compound & space group & system & theory & result & expt. \\
\hline
tetragonal AlNiCo2 & No. 139 & - & SevenNet-l3i5 (machine-learned potential) & volume 11 Å³/atom & - \\
(1 1 0) cubic InN surface & No. 216 & 8.9 Å thin film & PBE & electron affinity 4.8 eV & InN (P63mc): electron affinity = 5.7 eV \\
Fe2Ni3 & C2/m & - & PET-OMat-S (machine-learned potential) & lowest optical phonon at the zone centre (negative if imaginary) 145.0 cm⁻¹ & - \\
(11-20) trigonal Pb3S2Se surface & No. 164 & 8.6 Å thin film & PBEsol & ionization energy 4.7 eV & - \\
(1 0 0) monoclinic Hf2N2O surface & No. 12 & 11.1 Å thin film & PBE0+D3(BJ) & ionization energy 5.7 eV & - \\
monoclinic PtSnSSe3 & No. 6 & sheet, 2-layer-thick film & PBE+D3(BJ) & mean distance to the nearest neighbour 2.505 Å; height between the outermost atoms 8.514 Å; mean spacing of the layers 5.431 Å & - \\
(1 0 0) tetragonal NbTiO4 surface & No. 119 & 7.8 Å thin film & PBEsol & mean distance to the nearest neighbour 1.875 Å; distance between the film's outermost nuclei 6.181 Å; shortest distance between two atoms 1.779 Å & - \\
ZrGeO4 & - & (001) film, t ≈ 10 Å, outermost O atoms replaced with Se & r²SCAN & ionization energy 5.1 eV & - \\